revTPSS predicts that rhombohedral Al2PAs (R-3m) (+2.4% biaxial strain in the (0001) plane) has a volume of 17 Å³ per atom.